Calculated properties

adatom-bearing W(110), reaction W(CO)5* → W(CO)5(g) at the added W atom (originally bonded to 4 W), surface unit cell of 1.77 nm²; r2SCAN+rVV10 (remark: not checked against measurements; a state may be metastable); E_des of the etch product 6.57 eV
pristine tantalum (110) substrate, surface Ta atom (bonded to 10 Ta, and to 2 F of the adsorbate; 0.1 Å above the adsorbate-free surface's top heavy atom) beside reacted XeF2 (split into Xe (with no bond to the surface) and 2 × F (on Ta)), coverage 0.81 × 10¹⁴ cm⁻²; RPBE ΔSCF on r2SCAN+rVV10 geometries (remark: its lab check passed, but had no case like this; other products may be lower); Ta 4f7/2 binding energy (referenced to the Fermi level, calibrated to one measured line) 22.39 eV; Ta 4f7/2 BE shift from the substrate signal 0.82 eV